Simulation summary

LuYBi2 (space group C2/m) / DFT-HSE06 / N(E) within ~0.4 eV of E_F 0.105 states/eV per atom
ZrZnAlIn (space group Pmmm) / r2SCAN+SOC / N(E) within ~0.4 eV of E_F 0.251 states/eV per atom
Zr3O (space group R-3c) / r2SCAN+D3(BJ)-ATM / N(E) within ~0.4 eV of E_F 0.520 states/eV per atom
Ta2Sn2S7Se (space group P3m1), +1.5% uniaxial strain along [11-20], other dimensions held / r2SCAN+D3(BJ) / N(E) within ~0.4 eV of E_F 0.314 states/eV per atom / E_strain 2.272 meV atom⁻¹ / uniaxial stress (+ tensile, − compressive) 2.180 GPa
ZrSc3Mo6Cr2 (space group R3m) / DFT-PBEsol / N(E) within ~0.4 eV of E_F 0.990 states/eV per atom / shear modulus (VRH average) 56.10 GPa / E_VRH 152.2 GPa / elastic constant C11 267.6 GPa / elastic constant C12 146.4 GPa / elastic constant C13 130.3 GPa
ScMn2Si2 (space group I4/mmm) / r2SCAN+rVV10 / N(E) within ~0.4 eV of E_F 0.527 states/eV per atom / spin polarisation of the electronic states near the Fermi level -17.16 % / maximum local spin moment 2.409 μB
ScFeCo2C (space group P4/mmm) / DFT-PBEsol / N(E) within ~0.4 eV of E_F 0.667 states/eV per atom / spin polarisation of the electronic states near the Fermi level -24.95 % / maximum local spin moment 0.472 μB
Mn3Fe2NiAl6 (space group Cmmm) / DFT-HSE06 (remark: doubtful: it relaxed to a cell whose proportions differ from the given one's by over 8%) / N(E) within ~0.4 eV of E_F 0.258 states/eV per atom / spin polarisation of the electronic states near the Fermi level -36.06 % / maximum local spin moment 3.963 μB